Simulation summary

formula, case, functional, remark, Y segregation energy relative to the slab centre (negative if favourable) [eV per Y]
vacuum-separated HfO2 (001) slab containing 6 cation planes and constructed from the non-centrosymmetric orthorhombic structure (space group Pca2_1), "c-axis polarization, (1×2) surface cell, passivated with 2 OH⁻ at the positive polar face and 2 H⁺ at the negative polar face, 1 Y on Hf sites plus 1 H interstitials in a 52 Å² cell, dopants in the top cation layer at the positive polar face", PBEsol on r2SCAN+rVV10 geometries, the same calculation in r2SCAN+rVV10 missed its lab check; includes a rearrangement of a face with the dopants in the middle, -0.890